Q: What does rev-vdW-DF2 give for La2OS2 in P4/nmm (remark: doubtful: it includes the strain energy of another functional's geometry)?
A: The energy of formation is -2.8 eV per atom.

Q: What does vdW-DF2 give for Sr2CdGeN in P2_1/m?
A: The energy of formation is -0.6 eV per atom.